Simulation summary

Ge3O4 in P21/c by rVV10 => V/N 13.7 Å3/atom
RbZnSb in F-43m, no. 216 by r2SCAN meta-GGA => ΔH_f -0.10 eV per atom
Ag3SiF7 in Cm, no. 8, (100)-plane biaxial strain: +3% by DD-r2SCANH+SOC => theoretical direct band gap 5.441 eV
In2B3P5 in Imm2 by r2SCAN meta-GGA => average DOS within approximately ±0.2 eV of the Fermi level 0.068 states/eV per atom
GaAl3PAs3 in Amm2, no. 38, (001)-plane biaxial strain: -3% by PET-OMat-S (machine-learned potential) => directionally averaged lattice thermal conductivity κ_L at room temperature 38.57 W/mK, mean κ_lat of the monoisotopic crystal at room temperature 39.12 W/mK
Hf2CoP in Amm2, no. 38 by r2SCAN meta-GGA => ΔH_f -0.90 eV per atom
AuNi2In in F222, no. 22 by SevenNet-0 (machine-learned potential) => highest Γ-point phonon frequency of the simulation cell 203.3 cm^-1
Fe4HfSi3 in P4/mmm, no. 123 by r2SCAN meta-GGA => cell length a 3.990 Å, length of lattice vector c 5.715 Å, calculated density 8.873 g/cm³, mean nearest-neighbour distance 2.424 Å, shortest center-to-vertex distance in the Fe coordination polyhedron 2.392 Å, maximum first-shell bond length around iron 3.077 Å